Calculated properties

Within GGA-PBEsol, the (001) face of B1 aluminum arsenide (7.9 Å thin film) is found to have a density of states N(E) averaged over approximately E_F ± 0.2 eV of 0.539 states/eV per atom.
The (010) face of orthorhombic Ta3CN2 (#38) (4.6 Å thin film) was studied in GGA-PBEsol, where its density of states N(E) averaged over approximately E_F ± 0.2 eV equals 0.993 states/eV per atom.